Calculated properties

r2SCAN meta-GGA run on Mg3MoN3 in Cmcm, (001) surface, ending in Mg3MoN3 over Mg3MoN3, from the bulk band edges finished: CBM depth below vacuum = 3.40 eV
HSE06 hybrid DFT run on PZT 20/80(130) surface in No. 35, PbO-terminated, with O beneath, from the bulk band edges finished: CBM depth below vacuum = 2.70 eV
HSE06 hybrid DFT run on Ag2CdSiTe4 in I-42m, (112) surface, ending in Te over Ag2CdSi, from the bulk band edges finished: CBM depth below vacuum = 5.02 eV
r2SCAN meta-GGA run on ScYS3(001) surface in No. 62, terminated by 2 S, with S beneath, from the bulk band edges finished: CBM depth below vacuum = 4.12 eV
HSE06 hybrid DFT run on PrRbTe4(101) surface in No. 125, Te-terminated, with Te and RbPr beneath, from the bulk band edges (remark: 4f levels left out) finished: CBM depth below vacuum = 3.21 eV
HSE06 hybrid DFT run on TaBa2Li3N4(001) surface in No. 15, Li-terminated, with BaN beneath, from the bulk band edges finished: CBM depth below vacuum = -0.02 eV
HSE06 hybrid DFT run on RhInO3 perovskite(100) surface, terminated by 2 O, with InO beneath, from the bulk band edges finished: CBM depth below vacuum = 3.60 eV
HSE06 hybrid DFT run on Li3KGeO4(111) surface in No. 2, terminated by 2 Li, with Li beneath, from the bulk band edges finished: CBM depth below vacuum = -0.40 eV
r2SCAN meta-GGA run on Cu2AgPSe4(110) surface in No. 121, AgPSe2-terminated, with Se beneath, from the bulk band edges finished: CBM depth below vacuum = 5.14 eV
HSE06 hybrid DFT run on SrLi2GeS4(110) surface in No. 121, terminated by a half layer of Li, with S beneath, from the bulk band edges finished: CBM depth below vacuum = 2.67 eV
r2SCAN+U run on VMg3O4(010) surface in No. 65, Mg2O2-terminated, with MgVO2 beneath, from the bulk band edges finished: CBM depth below vacuum = -0.08 eV
r2SCAN meta-GGA run on disilver trioxide(111) surface in No. 43, O-terminated, with Ag beneath, from the bulk band edges finished: CBM depth below vacuum = 6.02 eV
HSE06 hybrid DFT run on AlGa3Cu4Se8(001) surface in No. 1, Se-terminated, with Ga, Se and Al beneath, from the bulk band edges finished: CBM depth below vacuum = 4.18 eV
HSE06 hybrid DFT run on cubic cadmium telluride(100) surface, terminated by a half layer of Cd, with Te beneath, from the bulk band edges finished: CBM depth below vacuum = 3.96 eV [observed: CdTe (F-43m): electron affinity 4.28 eV (p-type)]
HSE06 hybrid DFT run on β-lithium beryllium silicate(011) surface, terminated by a half layer of Li, with O beneath, from the bulk band edges finished: CBM depth below vacuum = 0.44 eV
r2SCAN+rVV10 run on In2BaAs2(210) surface in No. 10, In-terminated, with 2 In beneath, from the bulk band edges finished: CBM depth below vacuum = 3.06 eV
r2SCAN meta-GGA run on AgCaSb(100) surface in No. 62, Ca-terminated, with Ag beneath, from the bulk band edges (remark: The ionisation energy lies outside the usual range, so it may be wrong) finished: CBM depth below vacuum = 1.62 eV
r2SCAN meta-GGA run on PuO2 in Fm-3m, (110) surface, ending in PuO2 over PuO2, from the bulk band edges finished: CBM depth below vacuum = 3.18 eV
r2SCAN+rVV10 run on SnSO4 in Pnma, (100) surface, ending in O (out of SO) over S (out of SO) and 2 O, from the bulk band edges finished: CBM depth below vacuum = 3.80 eV
r2SCAN meta-GGA run on V2WO8 in Cm, (010) surface, ending in V2WO8 over V2WO8, from the bulk band edges finished: CBM depth below vacuum = 6.37 eV
r2SCAN meta-GGA run on linnaeite (tricobalt tetrasulfide), (111) surface plane, terminated by a half layer of Co, with S beneath, from the bulk band edges finished: CBM depth below vacuum = 5.45 eV
r2SCAN meta-GGA run on Cr3InMn2Se8(0001) surface in No. 166, terminated by a half layer of In, with Mn beneath, from the bulk band edges finished: CBM depth below vacuum = 4.99 eV
HSE06 hybrid DFT run on K2Fe(SO4)2·6H2O Tutton salt(10-2) surface, terminated by a half layer of H, with a half layer of H and H beneath, from the bulk band edges finished: CBM depth below vacuum = 0.55 eV
HSE06 hybrid DFT run on scheelite SrWO4 in I41/a, (001) surface, ending in 2 O over SrW, from the bulk band edges finished: CBM depth below vacuum = 2.30 eV
HSE06 hybrid DFT run on mullite-type Ga2Fe2Bi2O9(001) surface, terminated by a half layer of Bi2O2, with 2 O beneath, from the bulk band edges finished: CBM depth below vacuum = 2.38 eV
r2SCAN meta-GGA run on ScYN2(001) surface in No. 123, YN-terminated, with ScN beneath, from the bulk band edges finished: CBM depth below vacuum = 2.25 eV
r2SCAN meta-GGA run on ordered Zr0.75Ti0.25O2(001) surface in No. 121, terminated by 2 O, with 2 Zr beneath, from the bulk band edges finished: CBM depth below vacuum = 4.08 eV
r2SCAN+rVV10 run on Mg2SnSiAs4 in I-4, (110) surface, ending in MgSiAs2 over As, from the bulk band edges finished: CBM depth below vacuum = 3.90 eV
r2SCAN+U run on Mn2Na14O9(0001) surface in No. 147, terminated by 3 Na, with 3 O beneath, from the bulk band edges finished: CBM depth below vacuum = 1.08 eV
HSE06 hybrid DFT run on Mn3Zn3O8(20-1) surface in No. 12, Zn-terminated, with Zn and O beneath, from the bulk band edges finished: CBM depth below vacuum = 4.71 eV
r2SCAN+rVV10 run on Ga2Cu2Te3Se(110) surface in No. 5, Se-terminated, with Ga beneath, from the bulk band edges finished: CBM depth below vacuum = 4.33 eV
HSE06 hybrid DFT run on C9H4MnN2O4(10-2) surface in No. 14, OH-terminated, with H beneath, from the bulk band edges finished: CBM depth below vacuum = 2.29 eV